Relaxed structures from a DFT study of the gas-phase ligand exchange GaHF2 + BH3 → GaH2F + BH2F

They can include metastable forms and fragments. Learned potentials proposed many of the starting structures.

The products' complex (1 B, 2 F, 1 Ga and 4 H atoms, singlet), relaxed in ωB97X-D3(BJ):
8
pbc="F F F"
Ga -1.256 -0.425 0.435
F -0.152 1.145 -0.019
F 0.543 -1.011 -0.119
H -2.215 -0.684 -0.75
B 1.115 0.378 -0.386
H 1.967 0.616 0.424
H 1.322 0.5 -1.561
H -1.324 -0.519 1.977

An intermediate (1 B, 2 F, 1 Ga and 4 H atoms, singlet), relaxed in ωB97X-D3(BJ):
8
pbc="F F F"
Ga -0.757 -0.885 0.333
F 0.742 0.139 1.034
F -0.082 -2.407 -0.187
H -2.067 -0.663 1.101
B 0.654 0.891 -0.294
H 0.263 2.008 -0.113
H -0.364 0.255 -0.903
H 1.612 0.662 -0.971

The reactants' complex (1 B, 2 F, 1 Ga and 4 H atoms, singlet), relaxed in ωB97X-D3(BJ):
8
pbc="F F F"
Ga 0.496 -0.638 -0.69
F 1.57 0.009 -1.893
F 0.262 -2.359 -0.649
H 0.67 0.101 0.894
B -0.497 0.639 0.691
H -1.222 0.144 1.499
H -0.3 1.814 0.614
H -0.978 0.29 -0.467
